First-principles data

Compound	Symmetry	System	Functional	Remark	Formation energy per atom [eV per atom]
CdCsLiS2	I-4m2	-	PBEsol+D3(BJ)	-	-1.32
MoSiTa	Cmcm	-	MACE-MPA-0 (machine-learned potential)	-	-0.37
YZrB4	P6/mmm	1 + 1 superlattice	rev-vdW-DF2	-	-0.85
Cs5HF4	C2/m	-	r2SCAN+D3(BJ)-ATM+SOC	doubtful: it includes the strain energy of another functional's geometry	-2.38
AgBiK2Rb3Sb	R3m	-	DFT (LDA)	-	-0.42
ordered In0.5Al0.5GaO3	Cm	-	rMS-RPBEl	-	-1.90
GeLi4Pd4	I4/mmm	-	PET-OMat-S (machine-learned potential)	-	-0.49
AgAuLaZn	R3m	-	DFT-PBEsol	-	-0.40